First-principles data

According to LAK on r2SCAN geometries, the 90 O atoms in amorphous 1:1:2 indium-gallium-zinc oxide (pristine, quenched model 8) (remark: such values missed their lab check; a learned potential made the glass) has a mean absolute ¹⁷O quadrupolar coupling constant C_Q over all sites of 3.27 MHz, an average magnitude of C_Q(¹⁷O) for the 39 O atoms bonded to 3 metals of 4.25 MHz and an average magnitude of C_Q(¹⁷O) for the 51 O atoms bonded to 4 metals of 2.52 MHz.